First-principles data

Calculations on AlInO₃ in R3c with r2SCAN yield a crystal density of 6.20 g/cm3, a ΔE vs. competing phases of 60 meV/atom and a cohesive energy per atom of 5.42 eV per atom.

Calculations on Ba₄Fe₆O₁₂Se in I4̄3m with r²SCAN+U+rVV10 yield a crystal density of 4.02 g/cm3 and a ΔE vs. competing phases of 58 meV/atom.

Calculations on Ge₃Se₂Te in P3m1 with r²SCAN+D4 yield a crystal density of 5.63 g/cm3 and a ΔE vs. competing phases of 49 meV/atom.

Calculations on MoS₂Se₂Ta in P2/c with r2SCAN yield a crystal density of 6.54 g/cm3, a ΔE vs. competing phases of 23 meV/atom, a cohesive energy per atom of 5.04 eV per atom and an electronic DOS g(EF) of 0.36 per eV per atom.

Calculations on BiRh₂Te₃ in P2₁/m with r2SCAN yield a crystal density of 8.80 g/cm3, a ΔE vs. competing phases of 47 meV/atom, a cohesive energy per atom of 3.73 eV per atom and an electronic DOS g(EF) of 0.29 per eV per atom.

Calculations on CoIr₂Ni₂OsPt₃Rh in P4mm with PBEsol yield a crystal density of 18.03 g/cm3, a ΔE vs. competing phases of 18 meV/atom and an electronic DOS g(EF) of 1.25 per eV per atom.

Calculations on As₂Ga₂Se₅Sr₆ in R3̄m with r²SCAN+rVV10 yield a crystal density of 4.75 g/cm3, a ΔE vs. competing phases of 34 meV/atom and a cohesive energy per atom of 4.31 eV per atom.

With r2SCAN, we obtain for LiSi6N4 in Cc a crystal density of 2.68 g/cm3, a ΔE vs. competing phases of 60 meV/atom and a cohesive energy per atom of 5.29 eV per atom.